First-principles data

Q: What does r2SCAN+rVV10 give for trigonal PmH2Br (space group P-3m1)?
A: The NN Pm–H separation is 2.25 Å and the NN Pm–Br separation is 2.98 Å.

Q: What does r2SCAN+rVV10 give for triclinic AgPS4 (space group P-1)?
A: The electron mass 18° off the [1−1−1] direction is 0.37 m_0, the electron mass 12° off the [1−11] direction is 1.0 m_0 and the electron effective mass along [110] is 6.7 m_0.